Simulation summary

With r²SCAN, we obtain for a complex of magnesium replacing silicon and aluminum replacing silicon in alpha-quartz O2Si (in its lowest form at each charge) (remark: the pair may not be bound; depends on the cell's size; its two charges lie on unlike sites or axes; not checked against measurements) a pressure coefficient of the transition level's height above the valence band (-1/-2) of -16 meV/GPa and a pressure coefficient of the transition level's depth below the conduction band (-1/-2) of 109 meV/GPa.